DFT results

1. Cr5Te2Se6 in #12: r2SCAN meta-GGA magnetization M 1.09 μ_B/atom
2. CsNiGaF6 in Imma: r2SCAN+U magnetization M 0.00 μ_B/atom
3. Cu3Mn4O12 in Immm: r2SCAN+U magnetization M 0.05 μ_B/atom
4. CuCo(PO4)2 in P21/m: r2SCAN+U magnetization M 0.00 μ_B/atom
5. MnPdPt4As in #123: r2SCAN meta-GGA magnetization M 0.66 μ_B/atom
6. Ti5NiSb2 in #140: r2SCAN meta-GGA magnetization M 0.31 μ_B/atom
7. MgMnV4O12 in #5: r2SCAN+U magnetization M 0.28 μ_B/atom
8. Pu2N2Te in #139: r2SCAN meta-GGA magnetization M 1.60 μ_B/atom
9. Cr2VS4 in #55: r2SCAN meta-GGA magnetization M 0.00 μ_B/atom
10. Ca2Co2Ga in #71: r2SCAN meta-GGA magnetization M 0.00 μ_B/atom
11. Zr5ZnAl4 in #123: r2SCAN meta-GGA magnetization M 0.04 μ_B/atom
12. Ce3PuN6 in P-1: r2SCAN meta-GGA magnetization M 0.20 μ_B/atom